DFT results

Au3Cd (P6_3/mmc, no. 194) / r2SCAN meta-GGA / width of the photon-energy range with indefinite permittivity 0.00 eV / CIELAB chroma C*ab 20 / CIE L* 92 / a* -3 / color coordinate b* 20 / plasma energy (minimum over polarisation directions) 7.56 eV
K2SrCu (P-3m1, no. 164) / r2SCAN meta-GGA / phonon-limited electrical resistivity at 300 K in the lowest-resistivity direction 6.12 μΩ cm / resistivity anisotropy ρ_max/ρ_min 1.67 / phonon-limited resistivity at 77 K from the Ziman formula (r2SCAN) 1.46 μΩ cm / r2SCAN phonon-limited TCR at 300 K 0.344 % per K / r2SCAN Drude scattering time τ at 300 K 46.5 fs / Drude plasma frequency calculated with r2SCAN 3.86 eV
CsInSe2 (I4/mcm, no. 140) / HSE06 hybrid DFT / computed Eg^dir 2.70 eV
LiPt4Be2 (P4/mmm, no. 123) / r2SCAN meta-GGA / net magnetic moment μ 0.00 Bohr magnetons per atom